Calculated properties

We ran PET-MAD-S 1.6 (machine-learned potential) on tetragonal ordered In₀.₁₂₅Al₀.₈₇₅N [P4/mmm, #123] (+2% (001) biaxial strain) and found that its atomic volume is 9 Å3/atom. When tetragonal SnSi₂Ge₃ [I4̄m2, #119] is calculated with GLLB-SC, the computed energy gap is 0.5 eV.